First-principles data

1. Sn2MgO3 (Pnma, no. 62), point defect H_i: DD-RSH-CAM (1+/1-) CTL above the VBM 1.47 eV, (1+/1-) CTL below the CBM 0.42 eV
2. ordered Hf0.5Zr0.5O2 (Pc, no. 7), Ta_Hf-Y_Zr, an ordered alloy: HSE06 (remark: some electrons of Ta_Hf–Y_Zr(-4) may be the host's own; some electrons of Ta_Hf–Y_Zr(-5) may be the host's own; Ta_Hf–Y_Zr(-5) may not be converged) (4-/5-) CTL above the VBM 5.51 eV, (4-/5-) CTL below the CBM 0.07 eV
3. In2ZnCu2S5 (Cm, no. 8), point defect Al_Zn: HSE06 (1+/0) CTL above the VBM 1.14 eV, (1+/0) CTL below the CBM 0.02 eV
4. MgZnS2 (Pmc21), Zn vacancy: HSE06 (remark: further charges may be stable) (3+/2+) CTL above the VBM 0.21 eV, (3+/2+) CTL below the CBM 3.68 eV, (2+/0) CTL above the VBM 0.87 eV, (2+/0) CTL below the CBM 3.01 eV, (0/2-) CTL above the VBM 1.50 eV, (0/2-) CTL below the CBM 2.39 eV
5. monoclinic ZrO2 (P21/c, no. 14), Si_Zr-O_i: HSE06 (1+/0) CTL above the VBM 1.30 eV, (1+/0) CTL below the CBM 3.90 eV, (0/2-) CTL above the VBM 2.40 eV, (0/2-) CTL below the CBM 2.81 eV
6. YAB (YAl3B4O12) (R32, no. 155), point defect Zr_Y: HSE06 (1+/0) CTL above the VBM 4.60 eV, (1+/0) CTL below the CBM 2.76 eV, (0/1-) CTL above the VBM 6.48 eV, (0/1-) CTL below the CBM 0.89 eV, (1-/2-) CTL above the VBM 6.48 eV, (1-/2-) CTL below the CBM 0.89 eV
7. SiSeS (C2/m, no. 12), point defect N_Se: r2SCAN+rVV10 with HSE06 band edges (remark: further charges may be stable) (0/1-) CTL above the VBM 1.41 eV, (0/1-) CTL below the CBM 1.73 eV
8. beta-Ga2O3 (C2/m, no. 12), Al_Ga-Va_Ga: PBE0 (remark: Al_Ga–v_Ga(+1) can rearrange into a lower defect; Al_Ga–v_Ga can rearrange into a lower defect) (1+/0) CTL above the VBM 1.28 eV
9. K6Si2O7 (P21/c), As on Si's site: HSE06 (1+/1-) CTL above the VBM 3.43 eV, (1+/1-) CTL below the CBM 1.82 eV
10. chalcopyrite ZnGeP2 (I-42d), Ge vacancy: r2SCAN with HSE06 band edges (remark: further charges may be stable) (2+/1+) CTL above the VBM 0.23 eV, (2+/1+) CTL below the CBM 1.66 eV, (1+/0) CTL above the VBM 0.34 eV, (1+/0) CTL below the CBM 1.55 eV, (0/3-) CTL above the VBM 1.66 eV, (0/3-) CTL below the CBM 0.23 eV
11. ordered Ba1.5Ca0.5Si (Ibam, no. 72), point defect Ba_i: HSE06 (remark: further charges may be stable) (2+/1+) CTL above the VBM 0.34 eV, (2+/1+) CTL below the CBM 0.00 eV, (1+/0) CTL above the VBM 0.34 eV, (1+/0) CTL below the CBM 0.00 eV
12. Ga5P3Se3 (Pmm2), Mg on Ga's site, site 2g at 0 0.34 0.01: r2SCAN with HSE06 band edges (remark: further charges may be stable) (0/1-) CTL above the VBM 0.54 eV, (0/1-) CTL below the CBM 1.05 eV
13. ordered ZnTe0.5Se0.5 (P3m1, no. 156), point defect F_Te: DD-RSH-CAM (1+/1-) CTL above the VBM 1.55 eV, (1+/1-) CTL below the CBM 0.42 eV
14. Nb2O14S3 (Pna21, no. 33), point defect N_O, site 4a at 0.21 0.47 0.04: r2SCAN with HSE06 band edges (remark: further charges may be stable) (3+/2+) CTL above the VBM 0.25 eV, (3+/2+) CTL below the CBM 4.50 eV, (2+/0) CTL above the VBM 1.82 eV, (2+/0) CTL below the CBM 2.93 eV, (0/1-) CTL above the VBM 2.33 eV, (0/1-) CTL below the CBM 2.42 eV
15. BiLaBa2O6 (C2/m, no. 12), point defect Mg_La: r2SCAN with HSE06 band edges (2+/1+) CTL above the VBM 1.13 eV, (2+/1+) CTL below the CBM 2.36 eV, (1+/1-) CTL above the VBM 1.20 eV, (1+/1-) CTL below the CBM 2.30 eV
16. ordered Sr2.5Ca0.5AlO4F (Fmm2, no. 42), point defect Va_F: DD-RSH-CAM (1+/0) CTL above the VBM 4.74 eV, (1+/0) CTL below the CBM 3.06 eV, (0/1-) CTL above the VBM 5.99 eV, (0/1-) CTL below the CBM 1.81 eV
17. HfCu2Se3 (C2/m, no. 12), point defect Br_Se, site 4i at 0.42 0 0.65: HSE06 (1+/0) CTL above the VBM 1.21 eV, (1+/0) CTL below the CBM 0.06 eV
18. cubic Y2O3 (Ia-3), O vacancy: PBE0 (remark: at or just beyond a band edge in HSE06) (1-/2-) CTL above the VBM 6.26 eV, (1-/2-) CTL below the CBM 0.12 eV
19. BeO (P42/mnm, no. 136), point defect Cl_O: HSE06 (1+/1-) CTL above the VBM 7.89 eV, (1+/1-) CTL below the CBM 1.25 eV
20. AlTbSr2Se5 (Cmc21, no. 36), point defect Si_Al: HSE06 (remark: 4f levels left out) (1+/0) CTL above the VBM 1.85 eV, (1+/0) CTL below the CBM 0.61 eV, (0/1-) CTL above the VBM 2.11 eV, (0/1-) CTL below the CBM 0.35 eV
21. HfO2 (Pca21, no. 29), F_O-Va_O: HSE06 (0/1-) CTL above the VBM 5.29 eV, (0/1-) CTL below the CBM 0.80 eV, (1-/3-) CTL above the VBM 5.32 eV, (1-/3-) CTL below the CBM 0.76 eV
22. α-Al2O3 (R-3c), Ca on Al's site next to a vacancy of Al: HSE06 (remark: Ca_Al–v_Al(-4) may not be converged; Ca_Al–v_Al can rearrange into a lower defect) (3-/4-) CTL above the VBM 2.74 eV, (3-/4-) CTL below the CBM 5.36 eV
23. SrB2S4 (P21/c, no. 14), point defect B_S, site 4e at 0.47 0.2 0.06: r2SCAN with HSE06 band edges (remark: further charges may be stable) (1-/2-) CTL above the VBM 2.81 eV, (1-/2-) CTL below the CBM 1.02 eV
24. ordered Hg0.25Cd0.75S (P-43m, no. 215), point defect F_S: HSE06 (1+/0) CTL above the VBM 1.65 eV, (1+/0) CTL below the CBM 0.01 eV